According to DFT-r2SCAN, WAu3Ni [C2/c, No. 15] has a ⟨dNN⟩ (W site, 12-fold coordination) of 2.796 angstrom.